DFT-r2SCAN run on cubic HfFe4Al (space group F-43m), ↑↑↓↓ spin order finished: net magnetic moment μ = 0.00 μB per atom
DFT-PBEsol run on tetragonal RuPt (space group P4/mmm), [001], [100] shear strain component = +3.38% finished: mean density of states in a window of roughly ±0.2 eV centred on EF = 1.343 states/eV per atom, ⟨vF⟩ = 4.806 10⁵ m/s, strain-induced change in total energy = 11.77 meV per atom, shearing stress = 7.718 GPa